Calculated properties

## N_O near the a-Al₂O₃/a-InGaZnO₄ interface, 2.7 Å deep in the a-InGaZnO₄ layer measured from interface 2, bonded to 1 Ga, 2 In and 1 Zn
DFT-HSE06 results
remark: one site in one model; this method missed its lab check
isotropic N-14 hyperfine coupling of the atom with the most spin (charge state 0): 28.5 MHz

## (111) face of bare aluminum, ordered monolayer of the carboxylic acid C7HF5O2 (R-COOH → RCOO* + ½ H2, R = pentafluorophenyl), grafting density 3.63 molecules/nm², 2 per simulation cell
rev-vdW-DF2 results
remark: not checked against measurements; a thicker slab binds a little more weakly
reaction energy per molecule (from the uncoated surface and the gas, negative if favourable): -2.28 eV
reaction energy per area (from the uncoated surface and the gas, negative if favourable): -8.3 eV/nm²

## the reaction H2O2* → 2 OH* on Ir(111) precovered with 2.9 CH2CHCH2 per nm², 1.03 nm² cell
r2SCAN+rVV10//rev-vdW-DF2 results
remark: the same calculation in rev-vdW-DF2 missed its lab check on clean surfaces' barriers; any barrier to entering the layer is left out
energy of the transition state relative to the gas-phase reactant: -0.65 eV

## amorphous In-Ga-Zn oxide (In:Ga:Zn = 2:1:2), Zn atom (neighbours O at 1.90, 1.95, 2.00 and 2.02 Å; nearest metal Zn at 3.06 Å; 2.7 Å from the defect) at an O vacancy (charge +2; the missing O was bonded to 1 In, 1 Ga and 1 Zn; nearest metals Zn at 2.7 Å, Zn at 2.7 Å, Ga at 2.8 Å, In at 3.1 Å and Ga at 3.6 Å)
HSE06 ΔSCF on r2SCAN geometries results
remark: not checked against measurements; a learned potential made the glass; includes a lasting rearrangement of the glass; without the cell's charged background, about 0.2 eV higher per unit of positive charge
core-level Zn 2p binding-energy shift (relative to its element's mean in the defect-free film): 0.04 eV

## zinc-blende gallium monoarsenide (F-43m), arsenic monovacancy next to a zinc-on-gallium substitution, net magnetization 1 μB (q = -1), 0 μB (q = -2)
HISS results
remark: one charge is never the lowest (negative U); such values missed their lab check
vertical photoionization energy (electron release from charge -2): 0.98 eV
vertical emission energy if radiative (hole capture at charge -2): 0.74 eV

## amorphous 1:3:2 indium-gallium-zinc oxide, O atom (neighbours Ga at 1.85 Å (which has 4 O), Zn at 1.90 Å (4 O), Zn at 1.91 Å (4 O)), melt-quench model no. 6, without defects
DFT-r2SCAN results
remark: not checked against measurements; a learned potential made the glass
initial-state O 1s binding-energy shift (relative to its element's mean in the defect-free film): 0.29 eV

## amorphous 3:1:2 indium-gallium-zinc oxide, In atom (bonded to 6 O; to 5 O without the defect; 2.93 Å from the defect) at an O vacancy (charge +2; the missing O was bonded to 2 In, 1 Ga and 1 Zn; nearest metals In at 1.9 Å, Ga at 2.0 Å, In at 2.6 Å, In at 2.9 Å and Zn at 3.2 Å)
HSE06 on r2SCAN geometries results
remark: such values missed their lab check, which had only other elements; a learned potential made the glass; includes a lasting rearrangement of the glass
quadrupole coupling C_Q of ¹¹⁵In: 216 MHz

## hydrogenated amorphous silicon carbide (a-SiC:H, 42 at.% H, Si₄₀C₄₄H₆₀ cell), reaction Si-C + H2S → Si-SH + H-C of one molecule with one Si-C bond, bond length 1.88 Å (representative site), attacked Si bonded to 4 C, leaving C bonded to 2 H and 2 Si, angles to the bond 107°, 108° and 111°, precursor state with the molecule alongside
r2SCAN+rVV10 results
remark: the glass is a bond-switching model
Bader charge of the attacked Si: 2.72 e
Bader charge of the leaving C: -1.43 e
Bader charge of the molecule's S: 0.06 e
Bader charge of the transferred H: -0.06 e

## amorphous In-Zn oxide (In:Zn = 2:1), O atom (bonded to 4 In; 2.77 Å from the defect) at an O vacancy holding one H (charge +1; as H on metal; the missing O was bonded to 3 In and 1 Zn; nearest metals In at 2.1 Å, In at 2.2 Å, In at 2.5 Å, Zn at 2.7 Å and In at 3.6 Å)
DFT-r2SCAN results
remark: such values missed their lab check; a learned potential made the glass; includes a lasting rearrangement of the glass
quadrupole coupling C_Q of ¹⁷O: 2.20 MHz
field-gradient asymmetry η: 0.41

## cubic C (carbon) (Fd-3m), substitutional oxygen atom next to a substitutional aluminum atom, charge -2, spin 1/2, about C1 symmetry, nucleus: Al with 1 O at 1.64 Å and 4 C at 1.81 to 2.21 Å, part of the defect, 2.5 Å from the atom with the most spin
DFT-HSE06 results
remark: the isotropic part lacks core polarization
isotropic ²⁷Al hyperfine coupling a: -8.15 MHz
axial ²⁷Al hyperfine coupling b (A∥ = a + 2b): 1.50 MHz

## the gas-phase dissociation Ta(NEt)I3 → Ta(NEt)I2 + I
CCSD(T)//ωB97X-D3(BJ) results
remark: not checked against measurements
bond dissociation energy at 0 K: 3.43 eV

## amorphous InGa₃Zn₂O₈ with an amorphous HfO₂ overlayer, O vacancy with added 2 F (charge 0; 0.3 Å into the amorphous HfO2 from the interface; nearest its centre are F at 0.9 Å, F at 1.6 Å and In at 2.3 Å) in a stack
PBEsol on HSE06 geometries results
remark: atoms' shifts narrowly missed their lab check; one small model of the interface
initial-state Hf 4f binding-energy shift caused by the defect (one atom 3.3 Å from the defect's centre): -0.20 eV
initial-state Hf 4f binding-energy shift caused by the defect (one atom 3.5 Å from the defect's centre): 0.09 eV
initial-state O 1s binding-energy shift caused by the defect (one atom 3.8 Å from the defect's centre): 0.08 eV
initial-state O 1s binding-energy shift caused by the defect (one atom 3.9 Å from the defect's centre, the lower in value of 2 sorts there): -0.54 eV
initial-state O 1s binding-energy shift caused by the defect (one atom 3.9 Å from the defect's centre, the higher in value of 2 sorts there): 0.06 eV
initial-state O 1s binding-energy shift caused by the defect (one atom 4.1 Å from the defect's centre): -0.06 eV